Simulation summary

Formula, Symmetry, System, Theory, Remark, Result
MnCu₃Te₄, "P4̄3m, #215", -, LDA, -, magnetization M 0.26 μB per atom
Co₂NiAl, "Fm3̄m, #225", under uniaxial strain of -1.6% in the [111] direction, PBEsol, -, electronic density of states near the Fermi level (within about 0.2 eV) 0.994 states/eV per atom; average electron speed at the Fermi level 2.094 10⁵ m/s; spin polarization near EF -54.01 %; highest spin moment of any atom 0.956 Bohr magnetons; MAE per atom (> 0 for easy axis) -0.005 meV per atom; Ku -0.077 MJ/m³
Zn2Mg3S4Se, R3m, -, WC, doubtful: it includes the strain energy of another functional's geometry, enthalpy of formation -1.11 eV per atom
YAlN₂, "C2/m, #12", in the YScN₂ lattice, r2SCAN, -, hole effective mass (harmonic mean over directions) 0.454 m_0